DFT results

Compound, Case, Theory, Remark, Result
Sn(NMe2)4 adsorbed on bare hexagonal La2O3(0001), "molecular adsorption, coverage 0.83 nm⁻²", HSE06-D3//r2SCAN+rVV10, not checked against measurements, "E_slab+ads − E_slab − E_ads,free -2.77 eV"
"H2/IrAl(110) adsorption system (Al/Ir-terminated, 8.8 CH3/nm² preadsorbed)", A = 1.02 nm², rev-vdW-DF2, this method missed its lab check on clean surfaces, chemisorption or physisorption energy (negative if bound) -0.06 eV
Zn(C2H5)2(ads) on Cl-precovered Ir(111) with an Cl areal density of 6.8 × 10^14 cm⁻², A = 1.03 nm², r2SCAN+rVV10//rev-vdW-DF2, the same calculation in rev-vdW-DF2 missed its lab check on clean surfaces; an adsorbed state may be short-lived; it may split as it lands, chemisorption or physisorption energy (negative if bound) -1.51 eV; adsorption energy penalty vs. the clean surface (positive = weaker binding) 1.01 eV
adsorbed SiH4 on Me-amd-precovered (3.1 nm⁻²) Ru(0001), "1.59 nm² cell, Me-amd: N,N'-dimethylacetamidinate", optB88-vdW//rev-vdW-DF2, the same calculation in rev-vdW-DF2 missed its lab check on clean surfaces; an adsorbed state may be short-lived; it may split as it lands, chemisorption or physisorption energy (negative if bound) -1.55 eV
GeH4 on amorphous HfO2 (6.7 F per nm²), "molecular adsorption, coverage 0.84 nm⁻²", HSE06-D3//r2SCAN+rVV10, "not checked against measurements; one small patch, and a learned potential made the glass; the surface is metastable, as it has a lower form", "E_slab+ads − E_slab − E_ads,free -0.59 eV"
"octafluorocyclobutane adsorbed on fluorinated rutile SnO2(110), with 4.7 terminal F and 4.7 bridging F per nm²", "coverage 0.78 per nm², intact", r2SCAN+rVV10 in VASP, not checked against measurements; depends on the slab's thickness, "E_slab+ads − E_slab − E_ads,free -0.52 eV"
SiH3Cl* on (CH3)3CN-precovered Si-terminated t-MoSi2(112) (2.4 (CH3)3CN per nm²), A = 1.65 nm², RPBE//rev-vdW-DF2, the same calculation in rev-vdW-DF2 missed its lab check on clean surfaces, chemisorption or physisorption energy (negative if bound) 0.19 eV
Al(CH3)Cl2 adsorbed on the Co (0001) facet, -, RPBE//rev-vdW-DF2, "the same calculation in rev-vdW-DF2 missed its lab check; a bond is so stretched that an adsorbate may be little more than its pieces; some starts fell apart, so it may be short-lived", "chemisorption or physisorption energy (negative if bound) -0.52 eV; formation energy relative to Al(s), CH4(g), HCl(g) and H2(g) -1.94 eV"